Simulation summary

## In<sub>2</sub>PbMnCl<sub>6</sub> [R-3], neutral indium vacancy (V<sub>In</sub>), 30 atoms per supercell
PBEsol+DMFT results
largest screened d-shell local moment in the paramagnetic phase: 4.838 μ_B
max. instantaneous d moment: 4.854 μ_B

## double perovskite MgLa<sub>2</sub>GeO<sub>6</sub>, substitutional aluminum on the germanium site (Al<sub>Ge</sub>), 1/4 substitution
r²SCAN results
lattice parameter along the a axis: 5.525 angstrom
c-axis lattice parameter: 13.29 angstrom
mean dopant–neighbour distance over the 6 closest atoms: 1.905 angstrom
change in average atomic volume: -0.203 %

## alpha-gallium sesquioxide [R-3c], (11-20) slab, 5.0 Å thick film
HSE06 results
computed band gap: 3.3 eV
experimental value: bulk Ga2O3 (α, corundum, R-3c): band gap 5.1 eV

## ordered In<sub>0.25</sub>Ga<sub>0.75</sub>As<sub>0.25</sub>Sb<sub>0.75</sub> [Pmm2], neutral gallium vacancy (V<sub>Ga</sub>) (site 2 of 3), 32-atom host supercell, chemical potentials taken from the elemental phases
HSE06 results
remark: doubtful: it includes the strain energy of another functional's geometry
E<sub>form</sub>: 2.8 eV

## A15 V<sub>3</sub>Ge [Pm-3n], substitutional tin on the germanium site (Sn<sub>Ge</sub>), 1/8 substitution
MACE-MPA-0 (machine-learned potential) results
substitution energy: 1.2 eV

## BaMoO3 [R-3m]
r2SCAN+D3(BJ) results
DOS near E<sub>F</sub> (about ±0.4 eV): 0.383 states/eV per atom
spin polarization near the Fermi level: 31.42 %
largest atomic spin magnetic moment: 0.993 μ_B

## MgSc<sub>4</sub>PdCu<sub>2</sub> [R-3m], (11-20) slab, 4.7 Å thick film
r2SCAN+D3(BJ) results
remark: doubtful: it includes the strain energy of another functional's geometry
surface energy σ: 1.5 J/m^2

## BaCuAs [P2<sub>1</sub>3], (001) slab, 9.9 Å thick film
HSE06 results
average nearest-neighbor distance ⟨d<sub>NN</sub>⟩: 2.643 angstrom
film thickness measured between the outermost atomic centers: 8.600 angstrom
shortest interatomic distance: 2.294 angstrom